Simulation summary

Within LAK on r2SCAN geometries, an In atom (bonded to 5 O at 2.02 to 2.46 Å) in a-InGaZnO4 cooled at a rate of 270 × 10¹² K/s (undefected host, quenched structure no. 4) (remark: such values missed their lab check, which had only other elements; a learned potential made the glass) is found to have a quadrupole coupling C_Q of ¹¹⁵In of 310 MHz.